DFT results

According to r²SCAN, a nitrogen–calcium defect pair (NO–CaHf) in m-hafnium dioxide (lowest-energy configuration for each charge state) (remark: not checked against measurements) has a trace of the relaxation volume tensor for q = +1, E_F at the VBM of 10.7 Å^3 and a V_rel (q = +1, E_F = CBM) of 11.6 Å^3.
According to HISS, model 3 of an O vacancy near the interface of SiO2 on polar 4H-SiC faces (1.1 Å into a-SiO2 from interface 1, SiO2/4H-SiC(0001) (Si face), 2 Si neighbors) (remark: one site in one model; the same calculation in HSE06 missed its lab check) has a thermodynamic charge-state transition energy (+2/0) measured from the valence band top of 4H-SiC of 1.02 eV.